crystal & space group & system & theory & magnetic moment on the Ti atom [Bohr magnetons] \\
\hline
cubic RuSi & Pm$\bar{3}$m, #221 & Ti$_{Ru}$ center & RPBE on r2SCAN geometries & 0 \\